First-principles data

[HSE06 on r2SCAN geometries] amorphous InGaZnO4 (cooled at 3 K/ps), O atom (bonded to 1 In, 1 Ga and 1 Zn; 2.79 Å from the defect) at an O vacancy holding one H (charge +1; as H on metal; the missing O was bonded to 1 In, 1 Ga and 2 Zn; nearest metals Ga at 1.9 Å, Zn at 2.1 Å, Zn at 2.5 Å, In at 2.6 Å and Ga at 3.5 Å) (remark: such values missed their lab check; a learned potential made the glass): quadrupole coupling C_Q of ¹⁷O = 5.51 MHz